1. SrLa2 (P-3m1, trigonal), (10-10)-oriented surface, film thickness 9.8 Å: r²SCAN+SOC (remark: doubtful) density of states within about 0.2 eV of the Fermi level 1.438 states/eV per atom
2. IrZn8 (I4/mmm, tetragonal): vdW-DF-cx density of states within about 0.2 eV of the Fermi level 0.288 states/eV per atom
3. RhNiCuZn (F-43m), (110) surface, 6.1 Å film: r²SCAN+rVV10 density of states within about 0.2 eV of the Fermi level 0.783 states/eV per atom, spin polarisation near the Fermi level -55.62 %, largest spin moment on one atom 0.690 μB
4. LiSnS2 (R-3m, rhombohedral), (10-10)-oriented surface, film thickness 6.5 Å: r²SCAN+D3(BJ)-ATM density of states within about 0.2 eV of the Fermi level 0.193 states/eV per atom
5. MgSc4Al5 (P4/mmm), (110) surface, 4.5 Å film: DFT (r2SCAN) density of states within about 0.2 eV of the Fermi level 0.811 states/eV per atom
6. Ba2MgAu (P4/mmm, tetragonal): hybrid DFT (HSE06) density of states within about 0.2 eV of the Fermi level 0.955 states/eV per atom
7. MnPd2Ga (I4/mmm), (100) surface, 7.9 Å film: hybrid DFT (HSE06) density of states within about 0.2 eV of the Fermi level 0.321 states/eV per atom, largest spin moment on one atom 4.641 μB
8. TaCu5, (101) slab, ~10 Å thick ({301} of the parent tetragonal lattice), outermost Cu replaced by Pt: rev-vdW-DF2 density of states within about 0.2 eV of the Fermi level 0.488 states/eV per atom
9. ZrS (P4/nmm, tetragonal), (1 0 0)-oriented surface, film thickness 8.9 Å: HSE03 density of states within about 0.2 eV of the Fermi level 0.541 states/eV per atom
10. WPt3 (Pmmn, orthorhombic): DFT (r2SCAN) density of states within about 0.2 eV of the Fermi level 0.581 states/eV per atom
11. CaNiPN (P4/nmm), (100) surface, 10.9 Å film: r²SCAN+rVV10 density of states within about 0.2 eV of the Fermi level 0.352 states/eV per atom
12. Zr2PtGe, (010) slab, thickness ≈ 8 Å, indices referred to the ordered cell, Ag substituted for the outermost Pt: hybrid DFT (HSE06) density of states within about 0.2 eV of the Fermi level 0.706 states/eV per atom
13. CaMgYZn (F-43m), (110) surface, 10.4 Å film: DFT (PBEsol) density of states within about 0.2 eV of the Fermi level 0.849 states/eV per atom
14. Pd13Sn2 (P-1), (001) surface, 15.4 Å film: hybrid DFT (HSE06) density of states within about 0.2 eV of the Fermi level 0.518 states/eV per atom
15. LaIrGe2, (001) slab, t ≈ 9 Å, outermost Ir atoms replaced with Cu: DFT (PBEsol) density of states within about 0.2 eV of the Fermi level 0.544 states/eV per atom
16. BaPd2Ga (P6_3/mmc, hexagonal), (10-10)-oriented surface, film thickness 3.8 Å: mBEEF density of states within about 0.2 eV of the Fermi level 0.557 states/eV per atom
17. Ba3Al4 (Immm): DFT (LDA) density of states within about 0.2 eV of the Fermi level 1.050 states/eV per atom
18. VSn2, (0001) slab, t ≈ 7 Å, outermost Sn atoms replaced with Pb: WC (remark: doubtful) density of states within about 0.2 eV of the Fermi level 0.918 states/eV per atom, spin polarisation near the Fermi level 12.49 %
19. Mn2FeB2 (P4/mbm, tetragonal), (1 0 1)-oriented surface, film thickness 9.0 Å: HISS density of states within about 0.2 eV of the Fermi level 0.153 states/eV per atom, spin polarisation near the Fermi level 47.83 %, largest spin moment on one atom 3.819 μB
20. PtNi2B (Cmcm), (010) surface, 8.3 Å film: r²SCAN+rVV10 density of states within about 0.2 eV of the Fermi level 0.649 states/eV per atom
21. CaNi4Si6 (I-42m, tetragonal), (0 0 1)-oriented surface, film thickness 12.6 Å: hybrid DFT (HSE06) density of states within about 0.2 eV of the Fermi level 0.242 states/eV per atom
22. LaHfNbN3 (P21/m), (100) surface, 16.7 Å film: DFT (r2SCAN) density of states within about 0.2 eV of the Fermi level 0.366 states/eV per atom
23. YPt2Cu (I4/mmm, tetragonal), (1 0 0)-oriented surface, film thickness 10.2 Å: HSE03 (remark: doubtful) density of states within about 0.2 eV of the Fermi level 0.363 states/eV per atom
24. IrCo2Cu2Al5 (C2/m, monoclinic), (0 1 0)-oriented surface, film thickness 4.0 Å: DFT (PBEsol) density of states within about 0.2 eV of the Fermi level 0.581 states/eV per atom